Calculated properties

Q: What does binary-encounter-Bethe (BEB) theory on G0W0 levels//ωB97X-D3(BJ) give for gaseous WO2(NH2)2 (name: diamidodioxotungsten) (remark: not checked against measurements)?
A: The k_iz (Maxwellian, T_e = 2 eV) is 2.5e-16 m³/s, the k_iz (Maxwellian, T_e = 3 eV) is 2.2e-15 m³/s, the k_iz (Maxwellian, T_e = 5 eV) is 1.6e-14 m³/s and the k_iz (Maxwellian, T_e = 10 eV) is 8.5e-14 m³/s.

Task: estimate the LAK on r2SCAN geometries result for an O atom (bonded to 4 Zn; 3.18 Å from the defect) at interstitial H (charge -1; as a hydroxyl; nearest metals Ga at 2.4 Å, Zn at 2.4 Å, Zn at 2.5 Å, Zn at 2.6 Å and Zn at 2.7 Å) in Ga-Zn-O in the amorphous phase (Ga:Zn at. ratio 1:2) (remark: such values missed their lab check; a learned potential made the glass; metals trap two of the electrons, and in HSE06 such forms are almost never as stable as charge +1).
Answer: oxygen-17 quadrupolar coupling C_Q 2.58 MHz

Task: estimate the rev-vdW-DF2 result for the reaction HCl* + O* → OH* + Cl* on Si-terminated ZrSi2(021) (axes c < a < b).
Answer: Cl–H distance in the transition state, breaking bond 1.41 Å, length of the forming H-O bond in the transition state 1.42 Å, magnitude of the imaginary vibrational wavenumber at the saddle point, slab kept rigid 118 cm-1, total net Bader charge of the adsorbed species in the TS geometry -1.50 e and ΔZPE‡ (forward) -0.03 eV

Task: estimate the rev-vdW-DF2 result for the reaction Rh(C2H4)2(acac)* → Rh(C2H4)2* + acac* on Rh(111) precovered with 1.3 acac per nm² (1.57 nm² cell, acac: acetylacetonate) (remark: this method missed its lab check on clean surfaces' barriers; any barrier to entering the layer is left out).
Answer: apparent activation energy relative to the gas-phase reactant -1.74 eV

Q: What does PBEsol on HSE06 geometries give for Hf on La's site next to a vacancy of O in hexagonal La2O3 (space group P-3m1) (charge -3, spin 1, on the O site with 4 La at a mean 2.39 Å, about Cs symmetry, nucleus: La with 7 O at 2.36 to 2.79 Å, 3.69 Å from the atom with the most spin) (remark: hardly checked against measurements for such a metal; the ground state is unsure; the orbital term is left out, and may be large; the isotropic part lacks core polarization)?
A: The A_iso(¹³⁹La) is 73.5 MHz and the b(¹³⁹La) (A∥ = a_iso + 2b) is 8.83 MHz.

Q: What does TASK give for interstitial H near the interface of amorphous La2O3 on amorphous SiO2 (5.3 Å into the amorphous La2O3 from interface 2, bonded to 1 O at charge +1, bonded to 3 La at charge -1) (remark: one site in one model; a metastable level in HSE06; the H stays a proton, with its electrons on the stack's own atoms; not converged with the cell's size; the same calculation in HSE06 missed its lab check)?
A: The defect level (+1/0) above E_V of a-La₂O₃ is 4.25 eV and the defect level (0/-1) above E_V of a-La₂O₃ is 1.48 eV.

Q: What does PBEsol on r2SCAN geometries give for palladium interstitial migration in niobium monocarbide (NbC) (space group Fm3̄m, cubic) (remark: not checked against measurements; the ideal crystal is unstable in this method)?
A: The migration energy for three-dimensional diffusion is 3.02 eV, the formation energy of the highest transition state for Pd migration, referenced to bulk Pd is 9.84 eV, the relative energy of the true interstitial configuration, referenced to the most stable configuration with the atom on a host site is 1.03 eV and the E_m for the direct interstitial mechanism, solute never residing on a host site is 1.99 eV.

Q: What does optB88-vdW//rev-vdW-DF2 give for the reaction Ni(acac)2* → Ni(acac)* + acac* on Al-terminated NiAl(100) (acac: acetylacetonate) (remark: the same calculation in rev-vdW-DF2 missed its lab check)?
A: The energy barrier for the surface reaction from the adsorbed initial state is 0.34 eV and the apparent activation energy relative to the gas-phase reactant is -6.54 eV.

Q: What does r2SCAN give for c-BN:Se (F-43m) with Se_N on 1.56% of N sites, 1.3×10²¹ cm⁻³ (regularly spaced neutral dopants, constrained to the pristine r2SCAN cell, no SO coupling) (remark: the same calculation in HSE06 missed its lab check)?
A: The Fermi level relative to the valence band maximum is 5.230 eV, the electron conductivity effective mass is 0.423 m_e and the Drude plasma frequency is 2.08 eV.

Task: estimate the LAK on r2SCAN geometries result for a Ga atom (bonded to 5 O at 1.85 to 2.04 Å) in In-Ga-O in the amorphous phase (In:Ga at. ratio 3:1) (undefected host, quenched structure no. 5) (remark: such values missed their lab check; a learned potential made the glass).
Answer: gallium-71 quadrupolar coupling C_Q -14.9 MHz

Q: What does HSE06 on r2SCAN geometries give for an In atom (bonded to 6 O; 2.47 Å from the defect) at an O vacancy (charge 0; the missing O was bonded to 4 In; nearest metals In at 1.8 Å, In at 1.9 Å, In at 2.4 Å, In at 2.5 Å and Ga at 3.5 Å) in In-Ga-O in the amorphous phase (In:Ga at. ratio 2:1) (remark: such values missed their lab check, which had only other elements; a learned potential made the glass)?
A: The C_Q(¹¹⁵In) is 269 MHz.

Task: estimate the PBEsol on HSE06 geometries result for cobalt replacing aluminum (Co_{Al}) in sapphire (aluminum oxide) (charge -2, spin 1, about C3 symmetry, nucleus: Al with 6 O at 1.77 to 2.02 Å, 3.18 Å from the atom with the most spin, mean of 3 alike).
Answer: ²⁷Al quadrupolar coupling constant -6.01 MHz and Voronoi atomic spin population ρ 0.000 electrons

Task: estimate the B3LYP-D4/C-PCM result for the third intermediate in the aqueous cleavage of the Si-N bond of Si(OSiH3)2(NH2)-NHSiH3 (a cluster model of silicon oxynitride) by F⁻ with NH4⁺ (3 further explicit waters, etchant at 1 mol/L, its parts already together, associative path; at this point: adduct).
Answer: Si-N bond distance (bond to the leaving group) 1.785 Å, Si-F bond length (entering group) 1.734 Å and angle of the new bond relative to the bond to the leaving group 92 °

Q: What does r2SCAN give for B on C's site next to Ga on Si's site in 4H-SiC (space group P63mc) (in its lowest form at each charge) (remark: not checked against measurements)?
A: The Ω_rel for q = -1 with E_F at the valence-band maximum is 8.9 Å^3, the relaxation volume for q = -1, E_F at the CBM is 8.6 Å^3, the rate of change of the formation energy with equibiaxial tensile strain in (001), charge -1, Fermi level at the top of the valence band is -168 meV/%, the dE_f/dε for uniaxial stress ∥ [100] (ε > 0 in tension, q = -1, E_F = E_VBM, min. over orientations) is -112 meV/% and the maximum strain derivative of the defect formation energy over orientations, uniaxial tension along [100], charge state -1, Fermi level at the VBM is -45 meV/%.

Q: What does LAK on r2SCAN geometries give for an In atom (bonded to 5 O; 2.55 Å from the defect) at interstitial H (charge +1; as a hydroxyl; nearest metals In at 2.5 Å, In at 2.6 Å, Ga at 2.6 Å, Zn at 2.7 Å and In at 2.7 Å) in amorphous In-Ga-Zn-O (In:Ga:Zn = 2:1:3) (remark: such values missed their lab check, which had only other elements; a learned potential made the glass)?
A: The C_Q(¹¹⁵In) is 250 MHz.

Task: estimate the r2SCAN result for an O atom (bonded to 2 In and 1 Zn; 2.88 Å from the defect) at an O vacancy with one H 2.2 Å away (charge -1; as H on metal; the missing O was bonded to 1 In, 1 Ga and 2 Zn; the metals nearest to the vacant site are Zn at 1.4 Å, Ga at 1.5 Å, Zn at 2.0 Å, In at 2.4 Å and Zn at 3.4 Å) in amorphous In-Ga-Zn-O (In:Ga:Zn = 4:2:3) (remark: not checked against measurements; a learned potential made the glass; it may ionize in a larger cell; metals trap two of the electrons, and in HSE06 such forms are almost never as stable as charge +1; without the cell's charged background, about 0.2 eV higher per unit of positive charge; with the core hole its sign may differ).
Answer: ΔE_B(O 1s, initial state) with respect to the pristine-film O average -0.38 eV and initial-state O 1s core-level shift (CLS) from the same atom's binding energy in the pristine structure -0.03 eV

Q: What does r2SCAN+rVV10 give for Y,Gd-codoped polar orthorhombic (Pca2_1) HfO₂ with Y on 6.25% and Gd on 6.25% of the cation sites and compensating vacancies on 3.12% of the O sites (stress-free, one Hf₂₈Y₂Gd₂O₆₂ SQS, homogeneous ferroelectric reversal along the tetragonal-mediated path) (remark: 4f levels left out)?
A: The transition-state cell volume normalised by the number of cation sites is 33.80 Å^3 and the theoretical E_gap (at the transition state) is 4.44 eV.

Task: estimate the HSE06 result for an O vacancy near the interface of SiO₂ on relaxed Si₀.₇₅Ge₀.₂₅(001) (d = 3.1 Å from interface 1 into a-SiO₂, local coordination 2 × Si) (remark: one site in one model).
Answer: total spin moment in charge state +2 0.00 μB and shortest Si-Si distance across the vacancy in charge state +2 4.85 Å

Q: What does PBEsol give for the band of the bend of CH bonded to two C and Hf (mixed with the C-C stretch of CH bonded to two C and Hf; the highest in wavenumber of 7 such; 2 modes per cell) at the reacting site after the step O-H* + Hf(MeCp)2Me(OMe) → O-Hf(MeCp)Me(OMe)* + MeCpH on SiO₂(101) (α-cristobalite, 4.9 single silanols/nm²) (1.6 nm² supercell) (remark: not checked against measurements; the product may have lower forms)?
A: The infrared intensity I_⊥ (per cell, field perpendicular to the surface plane) is 0.6 km/mol.

Q: What does RPBE at r2SCAN's lattice give for Ge on Zr's site next to Si on Zr's site in monoclinic ZrO2 (space group P21/c) (charge -2, C1 symmetry, local vibrational mode: the 3rd highest of 3, mainly a stretch of O-Si) (remark: its lab check passed, but had no case like this; the structure may be metastable in r2SCAN)?
A: The ω_harm is 832 cm-1.

Task: estimate the ωB97M-V/SMD//B3LYP-D4 result for the first transition state in the aqueous cleavage of the Si-N bond of Si(NHSiH3)(NH2)2-NH2 (a cluster model of silicon nitride) by HF with H3PO4 (3 further explicit waters, etchant at 1 mol/L, its parts already together, associative path; at this point: Si-O forms).
Answer: Wiberg bond order (WBO) of the silicon–nitrogen bond to the leaving group 0.61, partial charge on the central Si from IAO population analysis 1.77 e, charge of the departing N atom in the intrinsic atomic orbital basis -0.79 e and Si-O Wiberg bond order (forming bond) 0.17

Task: estimate the transition-state theory with Eckart tunneling on r2SCAN-D4//ωB97X-D3(BJ) result for the gas-phase protolysis MoO2(acac)2 + N2H4 → MoO2(NH2NH)(acac) + Hacac (Hacac: acetylacetone (enol), acac: acetylacetonate) (remark: the same calculation in ωB97M-V missed its lab check on rates).
Answer: log10 of the high-pressure-limit rate constant (cm³ molecule⁻¹ s⁻¹) at 100 °C -16.4, log10 of the high-pressure-limit rate constant (cm³ molecule⁻¹ s⁻¹) at 200 °C -16.0, log10 of the high-pressure-limit rate constant (cm³ molecule⁻¹ s⁻¹) at 300 °C -15.8 and log10 of the high-pressure-limit rate constant (cm³ molecule⁻¹ s⁻¹) at 400 °C -15.6

Task: estimate the r2SCAN on r2SCAN+rVV10 geometries result for intact adsorbed MeOH on bare zinc-blende ZnS(110) (θ = 0.82 nm⁻²).
Answer: adsorbate-induced vacuum level shift relative to the adsorbate-free surface -0.54 eV

Q: What does HSE06 on HSE06+D3(BJ) geometries give for an added F atom (bonded to 3 Mo at 2.17 to 2.21 Å; 1.9 Å into the monolayer MoS2 from the interface) at an S vacancy with added 2 F (charge +2; 1.2 Å into the monolayer MoS2 from the interface) in a stack of a-SiO₂/1L-MoS₂ heterostructure (remark: one small model of the interface)?
A: The ground-state F partial charge from intrinsic atomic orbitals is -0.48 e.

Task: estimate the harmonic transition-state theory on optB88-vdW//rev-vdW-DF2 result for the elementary step *SiI₃CH₂CHCH₂ → *SiI₂CH₂CHCH₂ + *I on the Ni/Si-terminated (010) facet of NiSi in the cell setting with b < a < c (remark: the same calculation in rev-vdW-DF2 missed its lab check on barriers).
Answer: log10 of the forward rate coefficient in s⁻¹ at 200 °C 10.7, log10 of the forward rate coefficient in s⁻¹ at 300 °C 11.1, log10 of the forward rate coefficient in s⁻¹ at 400 °C 11.4, log10(k_rev/s⁻¹) at 300 °C, per site at unit coverages -2.8 and log10 of the reactive sticking probability at 300 °C 0.0

Task: estimate the B3LYP-D4/C-PCM result for the intermediate in the aqueous cleavage of the Si-O bond of Si(OH)2-O in the ring Si(OH)2O(SiH2O)3 (a cluster model of SiO2) by F⁻ with NH4⁺ (3 further explicit waters, etchant at 1 mol/L, its parts already together, associative path; at this point: adduct).
Answer: Si-O bond distance (bond to the leaving group) 1.679 Å, Si-F bond length (entering group) 1.778 Å and angle of the new bond relative to the bond to the leaving group 89 °

Q: What does HSE06-D3(BJ)//r2SCAN+rVV10 give for the reaction O-H* + O-SiH3* → (O)2SiH2* + H2 (later ligand exchange; following O-H* + SiH3(NiPr2) → O-SiH3* + HNiPr2; the grafted Si is bonded to two O of the surface) on hydroxylated monoclinic HfO2(-111), with 2.3 terminal OH and 2.3 bridging OH per nm² (1.31 nm² cell) (remark: not checked against measurements; includes a rearrangement after desorption)?
A: The desorption energy of the gaseous byproduct is -0.12 eV.

Task: estimate the LDA result for MoS₂ (6L, AbA-BcB-AbA-BcB-CaC-AbA) (registry given bottom first, anions in caps) (remark: not checked against measurements).
Answer: van der Waals gap between the facing atomic planes of layers 1 and 2 from the bottom 2.888 Å, van der Waals gap between the facing atomic planes of layers 2 and 3 from the bottom 2.899 Å, van der Waals gap between the facing atomic planes of layers 3 and 4 from the bottom 2.901 Å, van der Waals gap between the facing atomic planes of layers 4 and 5 from the bottom 2.897 Å and van der Waals gap between the facing atomic planes of layers 5 and 6 from the bottom 2.888 Å

Q: What does RPBE give for the Pt-decorated Mo(110)–bcc Ta(110) coincidence interface (areal solute density 1/0.63 nm⁻², commensurate 9:8 surface cells, θ = 19.5°, ε(Ta) = 1.1%, 1.1%) (remark: the same calculation in r2SCAN missed its lab check; an idealized interface, with no sites tried inside the Ta; an atom of the conductor has entered the other material)?
A: The Rice-Wang ΔW_sep per solute, solute retained on the cleaved Ta surface (< 0 embrittling) is -1.60 eV.

Q: What does r2SCAN give for InGaZnO₄:Pb (R3m, 11.1% substitution on the Ga site, [Pb] = 1.4×10²¹ cm⁻³) (layered Ga/Zn ordering, periodically repeated neutral impurities, r2SCAN lattice of the pure host crystal, spin-orbit coupling not included) (remark: not checked against measurements; its carriers are neither clearly free nor bound)?
A: The doping-induced valence band edge shift (aligned at the host cores) is 0.016 eV, the spectral weight retained by the valence band edge is 95 %, the Pb-projected weight of the valence-band edge is 0.1 % and the VB edge exchange splitting (minority spin minus majority spin) is 0.014 eV.

Q: What does PBEsol on HSE06 geometries give for a copper–magnesium defect pair (Cu_{Zn}–Mg_{Zn}) in zinc oxide (ZnO) (charge 0, spin 1/2, about C1 symmetry, nucleus: Cu with 4 O at 1.89 to 2.04 Å, part of the defect and with the most spin) (remark: not checked against measurements)?
A: The C_Q(⁶³Cu) is -93.4 MHz.

Task: estimate the r2SCAN result for an O atom (bonded to 4 In; 3.17 Å from the defect) at interstitial H (charge +1; as a hydroxyl; nearest metals In at 2.6 Å, In at 2.7 Å, In at 2.7 Å, In at 3.0 Å and In at 3.1 Å) in amorphous In-Ga-Zn oxide (In:Ga:Zn = 4:1:1) (remark: not checked against measurements; a learned potential made the glass; without the cell's charged background, about 0.2 eV higher per unit of positive charge; with the core hole its sign may differ).
Answer: ΔE_B(O 1s, initial state) with respect to the pristine-film O average 0.43 eV and initial-state O 1s core-level shift (CLS) from the same atom's binding energy in the pristine structure 0.12 eV